{"compound": "SnZn2SiP4", "space_group": "I-4", "method": "r2SCAN", "r2SCAN-calculated ε_inf": 9.91}
{"compound": "Sm2(CN2)3", "space_group": "C2/m", "method": "r2SCAN", "r2SCAN-calculated ε_inf": 4.25}